Simulation summary

At the r²SCAN+U level, Y₂NiMnO₆ (C2/m) shows a shear modulus of 63.8 GPa, a modulus of elasticity in tension of 171 GPa, a Poisson ratio of 0.34, a crystallographic density D_x of 5.92 g/cm3, a modulus of hydrostatic compression of 177 GPa and a universal elastic anisotropy index of 1.7. At the r2SCAN meta-GGA level, ErNi₉In₂ (P4/mbm) shows a shear modulus of 68.7 GPa, a modulus of elasticity in tension of 180 GPa, a Poisson ratio of 0.31, a crystallographic density D_x of 9.64 g/cm3, a modulus of hydrostatic compression of 159 GPa and a universal elastic anisotropy index of 0.12.